First-principles data

r2SCAN gives O-deficient site (V_O) with added F close to the a-SiO2/a-InGaZnO4 interface (in the amorphous InGaZnO4, 2.2 Å away from interface 1) (remark: one site in one model; a lower structure may be missing; not checked against measurements) a binding energy (positive if bound) relative to interstitial F 5.1 Å into the amorphous InGaZnO4 (Fermi level at the VBM of amorphous InGaZnO4) of 2.16 eV.
PBEsol gives the band of the Si-O stretch of OH bonded to Si (mixed with the bend of OH bonded to Si; motion of the slab's own bonds; the 3rd highest in wavenumber of 3 such; one mode per cell) at the reacting site after the step O-HfBr3* + H → O-HfBr2* + HBr (earlier: HfBr4 binds at O-H and loses Br as HBr) on α-cristobalite SiO2(101) with 4.9 single silanols per nm² (1.6 nm² cell) (remark: the product may have lower forms) a mean length of the stretching bonds of 1.651 Å.
rev-vdW-DF2 gives F migration (outward) at NiSi2(111) (Si termination) (least strongly bound atom of the F adlayer (9.8 nm⁻², 5 per cell), from its lowest-energy site within 2.58 Å below the surface to its lowest-energy adsorption site, other adatoms remaining on the surface) (remark: not checked against measurements; the saddle leads to a state with another adatom moved; not the effective barrier, as the route passes a lower minimum that would trap the atom) an energy of the saddle point relative to the starting site (without zero-point energy) of 0.00 eV.
r2SCAN gives vacancy-mediated migration of Pd in zirconium disilicide (#63) (on Si's site, paired with a Si vacancy, axes c < a < b) (remark: this method missed its lab check) an activation energy of diffusion at a fixed vacancy concentration of 1.68 eV.
r²SCAN+rVV10 gives a surface Zn atom (bonded to 4 O; 1.4 Å below the adsorbate-free surface's top heavy atom; one of 3 alike) beside intact adsorbed SiMe2(NMe2)2 on hydroxylated (0001) slab of wurtzite ZnO (bridging OH: 5.6 nm⁻²) (surface coverage 0.92 nm⁻²) (remark: the slab has an unscreened polarization field; a bond of the surface opens) a shortest bond length Zn-O of 1.96 Å and a longest bond length Zn-O of 2.02 Å.
transition-state theory on rev-vdW-DF2 predicts that the Bi adatom on single-layer 1T-SnS2 (remark: the same calculation in r2SCAN+rVV10 missed its lab check on barriers; the prefactor is assumed, and may be tenfold off) has a rate per path of hopping in the easiest direction (25 °C) of 250000 s⁻¹, a rate per path of hopping in the easiest direction (100 °C) of 9.4e+06 s⁻¹, a rate per path of hopping in the easiest direction (250 °C) of 6.6e+08 s⁻¹ and a rate per path of hopping in the easiest direction (400 °C) of 7.4e+09 s⁻¹.
r²SCAN on r²SCAN+rVV10 geometries predicts that a Hf atom (in C4H12HfN2; bonded to 2 N, and to 3 O of the surface) of the adsorbed product of the step Hf(NMe2)3* → Hf(NMe2)2* + NMe2* (earlier: Hf(NMe2)4 dissociates at its bond to NMe2) on InGaZnO4 (amorphous, bare surface) (surface coverage 0.86 nm⁻²) (remark: one small patch, and a learned potential made the glass; the product may have lower forms) has a Bader charge of Hf (ground state) of 2.49 e, a Bader charge of Hf (with the core hole, counting its charge) of 2.56 e and an adsorbate's gain of Bader electrons with the core hole (which overstates the charge transfer) of 0.50.
r2SCAN gives the Sb–As complex (Sb_{Si}–As_{Si}) in diamond cubic silicon (net magnetization 0 μB (q = +2), 1 μB (q = +1)) (remark: the pair isn't bound at some charges; such values missed their lab check) an emission width at 0 K (electron capture at charge +2) of 0.05 eV and an emission width at 0 K (hole capture at charge +1) of 0.08 eV.
r²SCAN on HSE06 geometries gives Zr on C's site in C (Fd-3m) (charge -1, spin 1/2, about D2d symmetry, nucleus: C with 4 C at 1.54 to 1.55 Å, 4.37 Å from the atom with the most spin, mean of 8 alike) (remark: in a test radical the isotropic part was over 25% off the all-electron value) an isotropic ¹³C hyperfine coupling a of 7.84 MHz and an axial ¹³C hyperfine coupling b (A∥ = a + 2b) of 0.46 MHz.
r²SCAN ΔSCF on HSE06 geometries gives a Zn atom (bonded to 2 O at 2.00 to 2.15 Å and 1 Al at 2.77 Å; 1.2 Å from the defect's centre; 0.6 Å into the amorphous InGaZn4O7 from the interface) at an O vacancy (charge 0; 0.1 Å into the amorphous Al2O3 from the interface) in a stack of amorphous Al2O3/amorphous InGaZn4O7 heterostructure (remark: atoms' shifts narrowly missed their lab check; one small model of the interface; includes a wider rearrangement of the stack) a core-level Zn 2p binding-energy shift (relative to the mean line inside the amorphous InGaZn4O7 without the defect) of 0.11 eV.
PBEsol on r²SCAN+rVV10 geometries gives a substrate-free Hf0.5Zr0.5O2 film 6 cation layers thick, cut parallel to the (100) plane of the antipolar Pbca crystal (indices defined for lattice constants 10.0, 5.2, 5.1 Å, hafnium and zirconium occupying alternate planes, double-sided adsorption with 1 H2O per side in a 27 Å² cell) (remark: the same calculation in r2SCAN+rVV10 missed its lab check; the bare film is only metastable) an energy change from the bare film (per H2O taken up, negative if favorable) of -1.823 eV.
HSE06 predicts that ZnO (wurtzite), Zr content 4.17% of cation sites, compensating cation vacancies 4.17% of cation sites (0 GPa, Zn44Zr2O48 quasirandom supercell, single configuration) (remark: not checked against measurements) has a static permittivity perpendicular to c (at fixed strain) of 8.55 and a static permittivity along c (at fixed strain) of 10.37.
harmonic transition-state theory on rev-vdW-DF2 predicts that the reaction Ru(EtCp)(dmpd)* → Ru(EtCp)* + dmpd* on Ru(10-15) precovered with 5.9 O per nm² (1.69 nm² cell, dmpd: 2,4-dimethylpentadienyl) (remark: this method missed its lab check on clean surfaces' barriers; the barrier may be far too high, as the path may not begin at the reactant's lowest pose; the layer rearranges into a higher form than its reference, and a lower one may exist; the search may have missed a lower arrangement of the layer; may be too fast, as any rise to the separated fragments isn't counted) has a log10 of the reaction probability per collision from the gas (300 °C, if the layer doesn't block it) of 0.0.
DD-PBE0 on HSE06 geometries gives Cr incorporated on the Si sublattice (Cr_{Si}) in zinc-blende Si0.5Ge0.5 (an ordered alloy, charge 0, spin 1, about Td symmetry, nucleus: Ge with 3 Si at 2.39 Å and 1 Cr at 2.48 Å, 2.48 Å from the atom with the most spin, mean of 4 alike) (remark: may be spin-contaminated; the isotropic part lacks core polarization) an isotropic ⁷³Ge hyperfine coupling a of 27.6 MHz and an axial ⁷³Ge hyperfine coupling b (A∥ = a + 2b) of 3.91 MHz.
r²SCAN+rVV10 gives the etch step SF6(g) → F and SF5, at the surface (SF6 breaking its S-F bond) on bare zinc-blende ZnS(110) (1.22 nm² cell) (remark: not checked against measurements; other bonds change too) a reaction energy (from the separated reactants to the product) of 1.50 eV.
ωB97M-V/SMD//B3LYP-D4 gives the aqueous cleavage of the Si-C bond of SiF3-CH2F (a cluster model of a low-k film, as made or after a plasma) by HF (3 further explicit waters, etchant at 1 mol/L, associative path) (remark: this method missed its lab check) a Gibbs energy barrier at 25 °C (largest rise from the reactants or any minimum reached first, even off the path) of 126.4 kJ/mol, a log10 of the Eyring rate per bond in s⁻¹ (25 °C, 1 mol/L of etchant) of -9.3 and a log10 of the second-order Eyring rate constant per bond in L mol⁻¹ s⁻¹ (25 °C, dilute limit) of -8.0.